Relaxed structures from a DFT study of Zr on Hf's site next to interstitial Cu in HfO2 (P21/c)

They can include metastable forms and reference structures, such as a clean host or a free molecule. Learned potentials proposed many of the starting structures, and made any amorphous part.

A periodic cell (CuHf47O96Zr, charge +2, net moment 1 μB), relaxed in r2SCAN:
145
Lattice="-4.2421 10.3633 -5.2226 4.2421 10.3633 5.2226 11.0983 -5.1817 -5.2226" pbc="T T T"
Hf 7.75 7.559 -8.921
O 6.183 6.442 -7.958
O 6.68 3.934 -7.757
O 6.658 9.102 -7.707
O 8.459 1.752 -7.002
O 3.359 6.906 -6.976
O 8.501 6.936 -7.037
Hf 5.121 2.772 -6.792
Hf -0.023 7.989 -6.748
Hf 5.095 7.986 -6.745
Hf 7.363 5.408 -6.374
Hf 7.311 0.205 -6.317
Zr 2.201 5.363 -6.314
Hf 2.211 10.566 -6.306
Hf 7.311 10.576 -6.298
O 9.071 4.369 -6.065
O 9.045 9.505 -6.05
O 9.052 -0.842 -6.031
O 3.976 4.311 -6.042
O -1.187 9.512 -6.043
O 3.927 9.5 -6.033
O 5.775 6.501 -5.372
O 10.858 -3.834 -5.34
O 5.737 1.326 -5.338
O 10.751 1.378 -5.264
O 0.66 6.526 -5.295
O 10.848 6.529 -5.334
O 0.63 11.687 -5.332
O 5.73 11.691 -5.315
O 10.86 11.7 -5.341
O 6.334 3.801 -5.177
O 1.113 9.038 -5.112
O 6.225 9.013 -5.102
O 8.011 0.811 -4.38
O 8.029 6.022 -4.413
O -2.185 11.224 -4.41
O 2.927 11.213 -4.4
O 8.044 11.206 -4.399
Hf 4.897 4.955 -4.279
O 2.989 6.012 -4.326
Hf 9.719 -0.228 -4.069
Hf 9.771 4.973 -4.128
Hf 4.657 10.146 -4.128
Hf 9.781 10.147 -4.148
Hf -0.47 10.158 -4.137
Hf 9.771 15.33 -4.145
Hf 6.906 2.351 -3.698
Hf 11.965 2.404 -3.652
Hf 1.71 7.619 -3.702
Hf 6.909 7.571 -3.697
Hf 11.978 7.554 -3.706
Hf 1.762 12.736 -3.696
Hf 6.874 12.728 -3.702
Hf 11.989 12.743 -3.715
O -1.617 13.827 -3.47
O 8.581 -1.755 -3.407
O 8.622 3.427 -3.441
O 3.486 3.527 -3.424
O -1.621 8.632 -3.432
O 3.469 8.617 -3.415
O 8.617 8.627 -3.428
O 3.481 13.808 -3.424
O 8.607 13.802 -3.445
O 5.314 6.418 -2.75
O 10.401 1.246 -2.686
O 5.291 1.266 -2.718
O 0.163 6.446 -2.67
O 10.409 6.435 -2.719
O 0.188 11.616 -2.723
O 5.3 11.611 -2.711
O 10.422 11.615 -2.737
O 5.289 16.792 -2.712
Cu 2.995 5.182 -2.606
O 5.794 -1.255 -2.498
O 0.67 3.942 -2.467
O 5.82 3.913 -2.548
O 10.903 3.927 -2.485
O 0.692 9.095 -2.502
O 5.794 9.103 -2.495
O 10.916 9.107 -2.503
O 0.689 14.302 -2.518
O 5.792 14.275 -2.493
O 2.513 1.745 -1.803
O 7.606 1.728 -1.79
O 12.715 1.742 -1.774
O 2.495 6.836 -1.792
O 7.608 6.921 -1.791
O 12.707 6.915 -1.792
O 2.491 12.091 -1.793
O 7.619 12.094 -1.803
O 2.497 17.281 -1.797
Hf 4.272 2.741 -1.517
Hf -0.926 2.79 -1.523
Hf 9.336 2.799 -1.507
Hf -0.922 8.009 -1.522
Hf 4.254 8.016 -1.518
Hf 9.345 7.988 -1.516
Hf -0.869 13.186 -1.536
Hf 4.213 13.161 -1.518
Hf 1.325 0.214 -1.092
Hf 6.451 5.397 -1.098
Hf 11.543 5.394 -1.074
Hf 1.316 10.581 -1.078
Hf 6.449 10.589 -1.088
Hf 1.333 15.762 -1.091
O 2.998 4.352 -0.884
Hf 1.088 5.405 -0.938
O 8.155 4.316 -0.818
O 13.281 4.336 -0.821
O 3.033 9.466 -0.811
O 8.164 9.503 -0.811
O 3.067 14.696 -0.811
O 4.852 6.515 -0.134
O 9.967 6.511 -0.102
O 4.862 11.689 -0.103
O 5.315 3.84 0.08
O 10.464 3.842 0.118
O 0.247 9.034 0.117
O 5.362 9.029 0.104
O 10.476 9.014 0.112
O 0.26 14.213 0.1
O 5.362 14.199 0.141
O 0.254 19.396 0.094
O 0.208 3.86 0.152
O 2.016 6.047 0.826
O 7.157 6.03 0.81
O 12.278 6.037 0.831
O 2.061 11.22 0.814
O 7.192 11.259 0.813
O 2.067 16.406 0.819
Hf 3.785 4.998 1.086
Hf 8.89 4.96 1.09
Hf 3.776 10.134 1.089
Hf 8.907 10.143 1.08
Hf 3.773 15.326 1.101
Hf 11.095 7.541 1.534
Hf 6.008 7.561 1.521
Hf 5.969 12.707 1.522
O 2.607 8.63 1.805
O 7.729 8.635 1.795
O 2.617 13.802 1.793
O 4.425 6.44 2.486
O 4.431 11.619 2.498
O 4.924 9.111 2.713
Hf 3.351 7.994 3.703

A periodic cell (CuHf47O96Zr, charge +1), relaxed in r2SCAN:
145
Lattice="-4.2421 10.3633 -5.2226 4.2421 10.3633 5.2226 11.0983 -5.1817 -5.2226" pbc="T T T"
Hf 7.738 7.568 -8.919
O 6.17 6.439 -7.947
O 6.679 3.929 -7.728
O 6.666 9.113 -7.733
O 8.481 1.746 -7.006
O 3.359 6.914 -7.006
O 8.463 6.933 -7.003
Hf 5.109 2.799 -6.751
Hf -0.022 7.981 -6.753
Hf 5.092 7.979 -6.756
Hf 7.313 0.214 -6.306
Hf 2.205 5.366 -6.337
Hf 7.309 5.4 -6.315
Hf 2.205 10.579 -6.35
Hf 7.337 10.587 -6.341
O 3.94 4.312 -6.053
O 9.043 -0.85 -6.042
O 9.045 4.336 -6.039
O -1.184 9.51 -6.038
O 3.942 9.514 -6.039
O 9.051 9.533 -6.047
O 0.62 6.479 -5.353
O 5.762 11.689 -5.35
O 10.852 -3.844 -5.335
O 5.737 1.33 -5.333
O 10.85 1.347 -5.339
O 5.732 6.512 -5.333
O 10.81 6.551 -5.279
O 0.656 11.692 -5.323
O 10.851 11.709 -5.332
O 6.245 3.836 -5.116
O 1.126 9.006 -5.113
O 6.281 9.012 -5.135
O 8.043 0.852 -4.403
O 2.932 5.966 -4.417
O 8.029 6.02 -4.394
O -2.187 11.232 -4.407
O 8.04 11.214 -4.408
O 3.025 11.301 -4.434
Hf 4.804 10.151 -4.187
Hf 9.771 -0.215 -4.136
Hf 4.687 4.941 -4.139
Hf 9.751 4.964 -4.108
Hf -0.484 10.167 -4.143
Hf 9.769 10.151 -4.132
Hf 9.78 15.331 -4.138
Hf 6.874 2.366 -3.703
Hf 11.989 2.383 -3.701
Zr 1.753 7.427 -3.742
Hf 6.885 7.54 -3.694
Hf 11.963 7.579 -3.662
Hf 6.896 12.747 -3.7
Hf 11.99 12.741 -3.703
Hf 1.724 12.781 -3.677
O 3.575 8.543 -3.503
O 8.602 -1.739 -3.432
O 3.5 3.434 -3.431
O 8.598 3.44 -3.424
O -1.606 8.627 -3.423
O 8.611 8.619 -3.433
O -1.638 13.828 -3.423
O 3.466 13.826 -3.411
O 8.618 13.805 -3.435
Cu 2.286 10.012 -3.258
O 5.305 1.247 -2.721
O 10.422 1.26 -2.732
O 0.174 6.42 -2.724
O 5.302 6.424 -2.719
O 10.405 6.43 -2.697
O 5.317 11.616 -2.734
O 10.428 11.617 -2.724
O 0.126 11.655 -2.687
O 5.3 16.793 -2.725
O 5.8 -1.257 -2.502
O 0.685 3.919 -2.506
O 5.802 3.914 -2.499
O 10.907 3.926 -2.494
O 0.708 9.15 -2.492
O 5.811 9.107 -2.511
O 10.905 9.108 -2.491
O 0.678 14.298 -2.501
O 5.794 14.277 -2.51
O 2.501 1.728 -1.794
O 7.619 1.72 -1.803
O 12.732 1.745 -1.804
O 2.501 6.9 -1.811
O 7.607 6.909 -1.791
O 12.712 6.927 -1.77
O 2.473 12.098 -1.776
O 7.62 12.094 -1.797
O 2.495 17.276 -1.795
Hf -0.891 2.805 -1.519
Hf 4.219 2.806 -1.524
Hf 9.341 2.807 -1.527
Hf -0.905 7.991 -1.52
Hf 4.234 7.973 -1.517
Hf 9.333 7.983 -1.514
Hf -0.907 13.183 -1.517
Hf 4.218 13.164 -1.526
Hf 1.321 0.218 -1.095
Hf 1.317 5.389 -1.084
Hf 6.439 5.392 -1.087
Hf 11.552 5.396 -1.077
Hf 6.445 10.584 -1.091
Hf 1.319 15.766 -1.082
Hf 1.261 10.63 -0.968
O 3.047 4.32 -0.817
O 8.161 4.313 -0.815
O 13.286 4.328 -0.82
O 3.026 9.506 -0.838
O 8.163 9.501 -0.816
O 3.038 14.67 -0.81
O 4.861 6.517 -0.115
O 9.975 6.513 -0.102
O 4.86 11.688 -0.12
O 10.47 3.838 0.111
O 0.247 3.85 0.107
O 5.348 3.851 0.113
O 0.233 9.043 0.126
O 5.352 9.022 0.098
O 10.474 9.024 0.112
O 0.248 14.22 0.118
O 5.357 14.192 0.099
O 0.26 19.396 0.106
O 2.056 6.048 0.809
O 7.169 6.038 0.813
O 12.283 6.026 0.831
O 7.17 11.215 0.814
O 2.064 16.407 0.818
O 2.055 11.237 0.853
Hf 3.774 4.975 1.087
Hf 8.895 4.962 1.086
Hf 3.796 10.148 1.082
Hf 8.898 10.142 1.082
Hf 3.77 15.3 1.081
Hf 11.115 7.55 1.522
Hf 6.003 7.553 1.522
Hf 6.006 12.735 1.521
O 2.62 8.639 1.785
O 7.732 8.626 1.797
O 2.605 13.809 1.807
O 4.429 6.442 2.498
O 4.43 11.617 2.497
O 4.931 9.112 2.712
Hf 3.36 7.998 3.694

A periodic cell (CuHf47O96Zr, charge -1), relaxed in r2SCAN:
145
Lattice="-4.2421 10.3633 -5.2226 4.2421 10.3633 5.2226 11.0983 -5.1817 -5.2226" pbc="T T T"
Hf 7.73 7.559 -8.926
O 6.159 6.432 -7.933
O 6.653 3.914 -7.715
O 6.672 9.113 -7.725
O 8.474 1.713 -7.076
Cu 9.614 5.38 -7.044
O 3.366 6.923 -7.021
O 8.442 6.931 -6.964
Hf 5.076 2.79 -6.75
Hf 5.09 8 -6.753
Hf -0.019 8.009 -6.742
Hf 7.323 0.233 -6.331
Hf 2.195 5.395 -6.319
Hf 2.192 10.565 -6.322
Hf 7.31 10.587 -6.313
Hf 7.169 5.358 -6.224
O 3.921 4.323 -6.054
O -1.18 9.528 -6.061
O 3.942 9.514 -6.055
O 9.042 -0.857 -6.047
O 9.042 9.523 -6.044
O 8.749 4.073 -5.785
O 0.657 11.701 -5.362
O 10.843 -3.846 -5.324
O 5.747 1.333 -5.345
O 10.878 1.34 -5.327
O 0.61 6.507 -5.35
O 5.683 6.529 -5.306
O 10.8 6.547 -5.33
O 5.745 11.693 -5.324
O 10.85 11.703 -5.344
O 1.155 9.01 -5.168
O 6.15 3.841 -5.071
O 6.247 9.024 -5.115
O 8.062 0.886 -4.424
O 2.923 6.003 -4.424
O 8.02 6.051 -4.387
O -2.177 11.246 -4.411
O 2.96 11.206 -4.42
O 8.047 11.223 -4.408
Hf 9.783 -0.197 -4.151
Hf 9.74 4.932 -4.088
Hf 4.618 4.956 -4.1
Hf 4.669 10.131 -4.136
Hf 9.774 10.148 -4.136
Hf -0.425 10.155 -4.098
Hf 9.773 15.32 -4.131
Hf 6.876 2.372 -3.686
Hf 11.974 2.374 -3.714
Hf 1.767 7.548 -3.736
Hf 11.988 7.546 -3.711
Hf 6.867 7.562 -3.681
Hf 6.868 12.734 -3.696
Hf 12 12.713 -3.722
Hf 1.829 12.751 -3.743
O -1.548 8.463 -3.613
O 3.557 8.57 -3.473
O 8.607 -1.721 -3.438
O 3.471 3.438 -3.415
O 8.601 8.637 -3.425
O -1.642 13.83 -3.411
O 3.529 13.828 -3.414
O 8.595 13.806 -3.433
O 8.553 3.488 -3.31
O 0.325 11.767 -2.787
O 5.307 1.255 -2.741
O 10.404 1.262 -2.719
O 0.223 6.408 -2.739
O 5.317 6.42 -2.708
O 10.408 6.432 -2.714
O 5.306 11.609 -2.72
O 10.388 11.606 -2.731
O 5.307 16.812 -2.726
O 0.927 9.054 -2.596
O 5.804 -1.251 -2.529
O 0.679 3.911 -2.492
O 5.783 3.916 -2.475
O 10.896 3.92 -2.484
O 5.81 9.106 -2.489
O 10.919 9.107 -2.511
O 0.695 14.345 -2.512
O 5.815 14.29 -2.497
O 2.49 1.728 -1.798
O 7.611 1.718 -1.79
O 12.72 1.732 -1.804
O 2.536 6.866 -1.822
O 7.62 6.915 -1.781
O 12.72 6.907 -1.801
O 2.532 12.086 -1.799
O 7.603 12.088 -1.795
O 2.491 17.299 -1.787
Zr -0.881 8.068 -1.622
Hf -0.89 2.801 -1.526
Hf 4.218 2.801 -1.512
Hf 9.327 2.808 -1.489
Hf 4.209 7.987 -1.531
Hf 9.346 7.994 -1.527
Hf -0.849 13.24 -1.536
Hf 4.22 13.16 -1.516
Hf 1.336 0.209 -1.082
Hf 1.321 5.411 -1.096
Hf 6.438 5.4 -1.077
Hf 11.553 5.399 -1.084
Hf 1.259 10.559 -1.145
Hf 6.431 10.573 -1.081
Hf 1.343 15.775 -1.097
O 3.043 4.305 -0.8
O 8.155 4.317 -0.776
O 13.272 4.32 -0.812
O 3.034 9.481 -0.821
O 8.168 9.506 -0.821
O 3.065 14.694 -0.832
O 4.871 6.522 -0.11
O 9.985 6.521 -0.111
O 4.866 11.69 -0.104
O 0.248 3.84 0.114
O 10.475 3.848 0.121
O 5.36 3.861 0.113
O 5.355 9.033 0.113
O 10.481 9.028 0.098
O 0.22 9.058 0.133
O 0.251 14.212 0.095
O 5.361 14.199 0.116
O 0.242 19.397 0.113
O 7.174 6.047 0.832
O 12.289 6.04 0.817
O 2.079 6.063 0.807
O 2.034 11.22 0.788
O 7.18 11.225 0.814
O 2.028 16.328 0.819
Hf 3.789 4.976 1.084
Hf 8.912 4.982 1.101
Hf 3.755 10.148 1.067
Hf 8.906 10.146 1.076
Hf 3.79 15.322 1.088
Hf 5.998 7.57 1.523
Hf 11.122 7.564 1.518
Hf 5.988 12.725 1.529
O 2.596 8.644 1.8
O 7.732 8.637 1.788
O 2.625 13.788 1.784
O 4.422 6.464 2.492
O 4.418 11.611 2.501
O 4.916 9.112 2.719
Hf 3.35 7.994 3.691
